Computed values

We ran DFT (r2SCAN) on TiWB2 (Pmc21) and found that its formation energy is -0.82 eV/atom.

We ran DFT (r2SCAN) on tetragonal MnRhZnSn (I4̄m2) and found that its formation energy is -0.27 eV/atom.

When Co3Ag3Sb4 (Pm) is calculated with r2SCAN+rVV10, the formation energy is 0.01 eV/atom.

We ran r2SCAN+U+rVV10 on monoclinic ZnFeOCl₃ (P2₁/c) and found that its formation energy is -1.31 eV/atom.

We ran DFT (r2SCAN) on tetragonal Ti₃VFe₄Sb₄ (I4̄2m) and found that its formation energy is -0.30 eV/atom.

We ran r2SCANh on rhombohedral Cs₇(CN)Br₆ (R3) and found that its formation energy is -1.72 eV/atom.

When monoclinic TlGeSe₃ (P2₁/c) is calculated with DFT (r2SCAN), the formation energy is -0.35 eV/atom.

When tetragonal CuBO₂ (I4̄) is calculated with DFT (r2SCAN), the formation energy is -1.53 eV/atom.

We ran DFT (r2SCAN) on triclinic PtAu₂ZrO₅ (P1̄) and found that its formation energy is -1.34 eV/atom.

We ran DFT (r2SCAN) on Cr5B2 (Cmmm) and found that its formation energy is -0.22 eV/atom.

When tetragonal MnIrO₄ (I4₁md) is calculated with r2SCAN+U, the formation energy is -1.43 eV/atom.

When Al3MoSi2O10 (Pm) is calculated with DFT (r2SCAN), the formation energy is -2.94 eV/atom.

We ran DFT (r2SCAN) on hexagonal CaMg₅Bi₃ (P6₃/mmc) and found that its formation energy is -0.20 eV/atom.

When Pd2Si (P-62m) is calculated with DFT (r2SCAN), the formation energy is -0.68 eV/atom. When it is measured, the formation enthalpy is -0.8297 eV/atom.

When rhombohedral Mg₂Ta₇V₂Be₃₂C₂₆ (R3m) is calculated with DFT (r2SCAN), the formation energy is -0.35 eV/atom.

When monoclinic Cu₂OF₂ (C2/c) is calculated with r2SCAN+rVV10, the formation energy is -1.44 eV/atom.